With rev-vdW-DF2//r2SCAN+rVV10, we obtain for the reaction HfCp2Me2 → Hf(C5H5)2Me* + Me* (HfCp2Me2 = bis(cyclopentadienyl)dimethylhafnium) at a full inhibitor layer of (dimethylamino)trimethylsilane (bound by SiMe3(NMe2) → SiC5H14N* + ½ H2; 2.0 per nm²) on bare W(110) (1.48 nm² cell) (remark: not checked against measurements; the inhibitors move aside, over an unknown barrier) a transition-state energy relative to the separated reactants of 1.39 eV, an activation energy from the adsorbed state of 1.96 eV and a change in transition-state energy on inhibition, inhibited minus uninhibited, most favourable site on each surface of 3.27 eV.
Calculations on a Zn atom (neighbours O at 1.86, 1.89 and 1.90 Å; nearest metal Ga at 2.96 Å) in low-density amorphous structure of InGaZnO4 at 4.75 grams per cubic centimetre (quenched sample no. 2, free of defects) with r2SCAN (remark: not checked against measurements; a learned potential made the glass) yield an initial-state Zn 1s binding energy relative to the average for zinc in the defect-free film of 0.74 eV.
With transition-state theory on optB88-vdW//r2SCAN+rVV10 (no better than guessing on published processes), we obtain for the initial uptake of bis(cyclopentadienyl)dimethylhafnium after the inhibitor butanal (100 Pa; a layer with a one-molecule gap in each cell wherever it stays) on W(110) (clean) vs. a-SiO2 (4.1 OH nm⁻²) (precursor supplied at 10 Pa) (remark: r2SCAN+rVV10 missed its lab check on sticking probabilities; first steps on ideal surfaces, not a film's selectivity; one patch of a glass that a learned potential made; the limits are for a further step that takes 1 s or no time; the slab has a lower form; this approach missed its lab check on selectivity; uptake on W(110) is rough) a minimum log10 ratio of the uptake rate on W(110) to that on SiO2 at 350 °C of -5.5 and an upper limit of the common logarithm of the uptake rate on W(110) divided by that on SiO2, 350 °C of -2.7.
With PBEsol, we obtain for the band of the twist of SiH2 bonded to two Si (mixed with the wag of SiH2 bonded to two Si; one mode per cell) at the reacting site after the step Si2H6(g) → Si2H5* + H* (at the two atoms of one dimer (bare Si and bare Si)) on clean, 2×1-reconstructed (001) face of silicon (2.4 nm² per periodic cell) (remark: not checked against measurements; the product may have lower forms; rough, from few k-points) an IR intensity per cell summed over both in-plane directions of 150 km/mol.